Calculated properties

A15 Fe (space group #223) | PBEsol+DMFT | largest lasting moment of a d shell in the paramagnet: 1.859 μB | largest instantaneous moment of a d shell: 2.411 μB